Simulation summary

[r2SCAN+rVV10] (0001) facet of LaF3, ligand transfer F* + BCl3 → Cl* + BFCl2, which hands Cl to a top La atom (originally bonded to 9 F; already with 1 Cl in place of as many F), cell area 1.33 nm² (remark: other bonds change too): Bader charge of the reacting F atom at the transition state = -0.87 e, Bader charge of the reacting B atom at the transition state = 2.19 e, Bader charge of the reacting Cl atom at the transition state = -0.71 e